Calculated properties

According to DFT-PBEsol, monoclinic YLaNa2Se4 [P2/m, #10] (remark: doubtful) has an electron band mass of 0.52 m0.
According to OFR2, tetragonal ZnAgAsO4 [I-4, #82] has an electron band mass of 0.32 m0.
At the rVV10 level, monoclinic C7H5As [Pc, #7] shows an electron band mass of 1.81 m0.
According to SG4, monoclinic C6H14N4O6 [P2_1/c, #14] (+3% biaxial strain in the (100) plane) (remark: doubtful) has an electron band mass of 8.00 m0.
At the DFT (LDA) level, double perovskite YBa2SbO6 [Fm-3m, #225] shows an electron band mass of 0.41 m0.
According to r2SCAN-L, Al4SSe5 [C2/m] has an electron band mass of 0.22 m0.
At the mTASK level, C5H10CdN4O4S2 [P212121] (remark: doubtful) shows an electron band mass of 6.45 m0.
At the DFT-r2SCAN level, monoclinic Cs2H2Te [C2/c, #15] shows an electron band mass of 0.57 m0.
According to DFT-r2SCAN, In2YAl2N5 [I-4m2] has an electron band mass of 0.20 m0.
According to DFT-PBEsol, MgCdZn4Te6 [Cm] has an electron band mass of 0.10 m0.
At the DFT-PBEsol level, ZnMgAsO4F [C2/c] shows an electron band mass of 0.35 m0.
According to rVV10, triclinic C14H10N4O4 [P-1, #2] (at 1 GPa) has an electron band mass of 3.31 m0.
According to mBJ, monoclinic Ti2ZrPb3O9 [Pm, #6] (+2.4% uniaxial strain along [001], other dimensions held) (remark: doubtful) has an electron band mass of 1.91 m0.
According to HISS, CsGeBiI6 [P312] has an electron band mass of 0.59 m0.
According to DFT-PBEsol, rhombohedral Lu4Sr3O9 [R3, #146] has an electron band mass of 0.39 m0.
At the DFT-r2SCAN level, monoclinic Ti3SrO7 [P2_1/m, #11] (-1% uniaxial strain along [100]) shows an electron band mass of 1.76 m0.
At the DFT (LDA) level, vacancy-ordered double perovskite Rb2SeBr6 (+2.4% uniaxial strain along [111], other dimensions held) (remark: doubtful) shows an electron band mass of 0.45 m0.
At the mBEEF level, trigonal BAl3P3As [P3m1, #156] shows an electron band mass of 0.23 m0.
At the r2SCAN+D3(BJ) level, monoclinic C30H18 [C2/c, #15] shows an electron band mass of 1.20 m0.
According to rVV10, orthorhombic C2H4S2 [Pna2_1, #33] (+2.25% shear strain between [010] and [100]) (remark: doubtful: the cell may not be fully relaxed) has an electron band mass of 2.27 m0.
At the rVV10 level, monoclinic C8H2Cl4O4 [C2/m, #12] (at 4.5 GPa) shows an electron band mass of 2.10 m0.
At the mBJ level, Zn4GaAlO7 [P63/mmc] shows an electron band mass of 0.42 m0.
At the DFT-r2SCAN level, Sr4Sn3O10 [I4/mmm] shows an electron band mass of 0.32 m0.
According to DFT-r2SCAN, trigonal calcium metavanadate [P-31m, #162] (remark: doubtful) has an electron band mass of 3.47 m0.